Calculated properties

- Sr2ZrPbO6 (space group R3): HSE formation energy -2.55 eV/atom